With PET-OMat-S (machine-learned potential), we obtain for monoclinic CuInSSe (#5) (P1 order with 50% unlike pairs) a shear modulus (Hill average) of 19.92 GPa, a Young's modulus (Hill average) of 53.25 GPa, a highest zone-centre vibration of the computed cell of 313.8 cm⁻¹, an energy relative to the Cc order of 55.13 meV/atom, a Poisson's ratio (Hill average) of 0.337 and a longitudinal speed of sound in a polycrystal of 3.986 km/s.